Computed values

Formula, Symmetry, System, Functional, Remark, Result
ordered Cd₀.₅Hg₀.₅Te, P3m1, "neutral H interstitial defect (Hᵢ), 36-atom cell, chemical potentials of the pure elements", LDA, doubtful: it includes the strain energy of another functional's geometry, formation energy 0.99 eV
ordered WSe₀.₂₅Te₁.₇₅, Cm, -, PBE, doubtful: it includes the strain energy of another functional's geometry, formation enthalpy -0.03 eV per atom
Ta₂W₄CN₅, Cm, "O atom occupying a N lattice site (O_N) (site 2 of 5), dopant: O, 10%", PBEsol, -, mean density of states in a window of roughly ±0.4 eV centred on E_F 0.401 states/eV per atom
Bi2Sb2Se3Te3, Pm, "sheet, 2 layers", PBE+D3(BJ), -, cleavage energy 0.44 J/m^2
Mg₈S₆TeSe, Pm, -, PBE, doubtful, reciprocal of the direction-averaged inverse hole effective mass 0.692 m_e
RbSO2F, P21/m, "H substituting for O, 25% H", optB88-vdW, doubtful, net spin magnetic moment per cell 0.200 μ_B; max. atomic spin moment m_s 0.079 μ_B
Ga₅InN₆, P3m1, "neutral N vacancy (V_N) (site 5 of 6), 48-atom supercell", r2SCAN, doubtful, net spin magnetic moment per cell 0.500 μ_B; max. atomic spin moment m_s 0.016 μ_B
Si3C2Ge, I-4m2, "(100) surface, 9.8 Å film", PBE, doubtful: it includes the strain energy of another functional's geometry, surface formation energy 0.96 J/m^2